| Formula | Space group | Case | Method | Phonon frequency below which 50% of the heat is carried [cm⁻¹] | Phonon frequency below which 90% of the heat is carried [cm⁻¹] |
|---|---|---|---|---|---|
| CoIn₂TeO₈ | Cmmm, no. 65 | absolute temperature 600 K | r2SCAN+U | 89 | 269 |
| CoAuS2 | R-3m | at 600 K | r²SCAN | 115 | 236 |
| KNiAsO₄ | R3̄, no. 148 | absolute temperature 300 K | r2SCAN+U | 51 | 130 |
| La2SiO4(CO3) | P-1 | at 300 K | r²SCAN | 53 | 238 |